At the r²SCAN+rVV10 level, ScGaSb₂ (No. 166) shows a density of states N(E) averaged over approximately E_F ± 0.2 eV of 0.548 states/eV per atom and a ⟨v_F⟩ of 6.356 10⁵ m/s.

According to DFT-PBE, Pt4GeSi3 (Pm) (+1% uniaxial strain along [010], other dimensions held) has a density of states N(E) averaged over approximately E_F ± 0.2 eV of 0.247 states/eV per atom, an E(ε) − E(0) of 1.166 meV/atom and a uniaxial stress σ (positive in tension) of 2.234 GPa.

At the r²SCAN+SOC level, TlGaBi2 (P4/mmm) shows a density of states N(E) averaged over approximately E_F ± 0.2 eV of 0.462 states/eV per atom and a ⟨v_F⟩ of 5.687 10⁵ m/s.

According to DFT (r2SCAN), LuNi4Sn (F-43m) has a density of states N(E) averaged over approximately E_F ± 0.2 eV of 0.841 states/eV per atom.

According to DFT-PBE, TiPd (R-3m) (remark: doubtful) has a density of states N(E) averaged over approximately E_F ± 0.2 eV of 1.312 states/eV per atom.

At the DFT-PBEsol level, HfZrVS₆ (No. 156) shows a density of states N(E) averaged over approximately E_F ± 0.2 eV of 0.632 states/eV per atom, an electron spin polarization in an energy window around E_F of 49.40 % and a largest on-site spin moment of 1.555 μ_B.

At the DFT (r2SCAN) level, B₃AlP₂Sb₂ (No. 38) (+1.8% [100]/[010] shear strain) shows a density of states N(E) averaged over approximately E_F ± 0.2 eV of 0.150 states/eV per atom, an E(ε) − E(0) of 0.740 meV/atom and a τ of 0.793 GPa.

According to r²SCAN+rVV10, molybdenum monoarsenide (No. 109) (+1% equibiaxial strain in (001), other strain components zero) has a density of states N(E) averaged over approximately E_F ± 0.2 eV of 0.649 states/eV per atom and a ⟨v_F⟩ of 3.691 10⁵ m/s.

According to DFT-PBE, C15 TaV₂ (No. 227) (+3.6% equibiaxial strain in (001), other strain components zero) has a density of states N(E) averaged over approximately E_F ± 0.2 eV of 1.420 states/eV per atom, an E(ε) − E(0) of 46.88 meV/atom and an average of the two in-plane principal stresses (tension taken as positive) of 12.75 GPa.

According to DFT (LDA), Ru₇Ni (No. 123) has a density of states N(E) averaged over approximately E_F ± 0.2 eV of 1.907 states/eV per atom.

According to DFT (LDA), ZrHfGeN (No. 160) (uniaxial strain ∥ [0001]: +3%, transverse dimensions constant) has a density of states N(E) averaged over approximately E_F ± 0.2 eV of 0.401 states/eV per atom and a ⟨v_F⟩ of 6.255 10⁵ m/s.

At the r²SCAN+rVV10 level, PbCdO2 (Pmma) (remark: doubtful) shows a density of states N(E) averaged over approximately E_F ± 0.2 eV of 0.021 states/eV per atom.